Computed values

Calculations on He in an interstitial position (He(i)) in Hf5Ge3 (P63/mcm) with DFT (r2SCAN) (remark: in a cell of 16 atoms) yield a binding energy for single-He insertion of -2.35 eV and a lattice volume expansion due to a single helium interstitial of 4.6 Å³.
With DFT (r2SCAN), we obtain for He in an interstitial position (He(i)) in quartz (silicon(IV) oxide) (P3221) a binding energy for single-He insertion of -0.52 eV and a lattice volume expansion due to a single helium interstitial of 7.8 Å³.
With DFT (r2SCAN), we obtain for He in an interstitial position (He(i)) in Hf3Lu6N10 (Cmc21) a binding energy for single-He insertion of -2.31 eV, a lattice volume expansion due to a single helium interstitial of 5.6 Å³ and a M_tot(host cell + one He atom) − M_tot(host cell) of 0.00 Bohr magnetons.
With DFT (r2SCAN), we obtain for He in an interstitial position (He(i)) in ordered Ge0.5Si0.5O2 (C2221) a binding energy for single-He insertion of -0.27 eV, a lattice volume expansion due to a single helium interstitial of 14.7 Å³ and a M_tot(host cell + one He atom) − M_tot(host cell) of 0.00 Bohr magnetons.